Simulation summary

[HSE06-D3(BJ)//r2SCAN+rVV10] OH-terminated amorphous HfO₂ (6.7 OH nm⁻²), reaction O-H* + Hf(NMe2)4 → O-Hf(NMe2)3* + HNMe2 (Hf(NMe2)4 = tetrakis(dimethylamido)hafnium) at a full inhibitor layer of trimethoxy(phenyl)silane (bound by SiPh(OMe)3 + H* → SiC8H11O2* + CH4O; 2.5 per nm²), 1.19 nm² surface unit cell (remark: not checked against measurements; from a constrained structure, not a true saddle; one patch of a glass that a learned potential made): transition-state energy (relative to the separated reactants) = 3.87 eV, activation barrier (from the adsorbed state) = 4.75 eV, shift of the transition-state energy by the inhibitor (inhibited less uninhibited surface, each at its best site) = 5.93 eV